Computed values

SrAg4Bi2 [R-3m, rhombohedral] was studied in optB86b-vdW, where its net moment equals 0.00 μB/atom. Within r2SCAN+rVV10, SnGeTe2 [R3m, rhombohedral] (remark: without LO-TO splitting) is found to have a top optical phonon of 192 cm-1. Y2IrH2 [I4/mmm] was studied in r²SCAN (remark: the magnetic order is undecided), where its largest atomic moment equals 0.17 μB, its magnetisation equals 0.01 T, its size of the spin polarisation at Fermi level equals 23 % and its lead of parallel spins over the best other order equals 0.0 meV per magnetic atom. Within r2SCAN, from the optical spectrum, ZrCu2Zn [Fm-3m] is found to have a plasma energy of the free electrons of 4.47 eV. Ra2SrI6 [P-3m1, trigonal] was studied in r2SCAN+rVV10, where its net moment equals 0.00 μB/atom. Within r²SCAN, Mg5Ga3 [P63/mcm] is found to have an energy of formation of -0.13 eV/atom. KNa2Al3F12 [C2] was studied in r2SCAN, of the electrons alone, at long wavelengths, where its refractive index equals 1.321 and its birefringence equals 0.007. Within r²SCAN, CaMg2Ag [Cmcm, orthorhombic] is found to have a width of the hyperbolic range of photon energy of 0.00 eV, a chroma C* of 7, a lightness L* of 86, a redness a* of 0.00, a yellowness b* of -7 and a least plasma energy over polarisations of 4.09 eV.